Calculated properties

Q: What does rev-vdW-DF2//r2SCAN+rVV10 give for the etch step (*Ge)2(*SiCl)SiCl + Cl2(g) → (*Ge)2SiCl2 + *SiCl2 (Cl2 breaking the Si-Si dimer bond; Ge in place of two of the site's Si neighbours) on dimer-reconstructed Si(100)-(2×1) surface with each dimer atom capped by one Cl (1.18 nm² supercell) (remark: not checked against measurements)?
A: The adsorption energy before reaction (negative if bound) is -0.16 eV and the reaction energy (from the separated reactants to the product) is -1.47 eV.

Q: What does ωB97M-V//r2SCAN+rVV10 give for the reaction O-SiMe3* + MgCp2 → O-Mg(C5H5)* + Si(C5H5)Me3 (inhibitor's displacement; following O-H* + SiMe3(NMe2) → O-SiMe3* + HNMe2; the grafted Si is bonded to one O of the surface) on α-cristobalite SiO2(101) surface with a single-silanol density of 4.9 nm⁻² (1.63 nm² supercell) (remark: not checked against measurements)?
A: The adsorption energy before reaction (negative if bound) is -0.95 eV, the reaction energy (from the separated reactants to the separated products) is 0.53 eV, the reaction energy (from the separated reactants to the separated products, at the best site found) is 0.45 eV, the reaction energy (from the separated reactants to the adsorbed products, before desorption) is -0.27 eV and the desorption energy of the gaseous product is 0.80 eV.